Calculated properties

Crystal & Case & Theory & F-H distance at the transition state (a bond that the reaction breaks) [Å] \\
\hline
hydroxylated monoclinic ZrO2(-111) carrying 2.3 on-top (terminal) OH, 2.3 bridging OH and 2.3 H2O per square nanometre & etch step HF(g) → F (on 1 Zr) + H (on 1 O) (HF splitting its H-F bond, starting over Zr and O), 1.33 nm² cell & r²SCAN+rVV10 & 1.11 \\